First-principles data

Formula; Space group; System; Method; Remark; Result
orthorhombic Ga5AlN6; Cmmm; +1% biaxial strain in the (001) plane; r2SCAN meta-GGA; -; V/N 9.3 A^3/atom
CaPtSn; P4/nmm; -; r²SCAN+rVV10; -; heat of formation -0.81 eV atom⁻¹
rhombohedral MgAl2Se4; R-3m; -; DFT-LDA; doubtful: it includes the strain energy of another functional's geometry; heat of formation -0.94 eV atom⁻¹
trigonal ZrSn2S3Se3; P3m1; -; DFT-LDA; -; calculated minimum direct band gap 0.795 eV
tetragonal CdSiP2 (cadmium silicon phosphide); I-42d; at 2 GPa; r2SCAN meta-GGA; without LO-TO splitting; maximum zone-center phonon frequency (no LO-TO splitting) 495 cm-1
In7P5Sb2; R3m; -; HISS; -; "calculated minimum direct band gap 0.388 eV; hole effective mass (harmonic mean over directions) 0.160 m0"
hexagonal LiCu6In; P-6m2; -; HSE06 hybrid DFT; -; V/N 13.4 A^3/atom
orthorhombic Ti2RuSi2; Immm; +1.6% biaxial strain in the (001) plane, other dimensions held; r2SCAN meta-GGA; -; frequency of the lowest Γ-point optical mode (negative values denote imaginary frequencies) 146.8 cm-1